rock-salt SrTe (Fm-3m)
functional: BLYP
formation energy per atom: -1.9 eV atom⁻¹

rock-salt BaSe
functional: RPBE
highest Γ-point phonon frequency including LO-TO splitting: 159 cm^-1
longitudinal optical phonon frequency at the Γ point: 159 cm^-1
experiment: zone-centre LO phonon = 156 cm⁻¹

Zr2SnC MAX phase
functional: MS2
bulk modulus K: 136 GPa

tetragonal CeC2 (I4/mmm)
functional: AM05
net magnetic moment μ: 0.0 Bohr magnetons per atom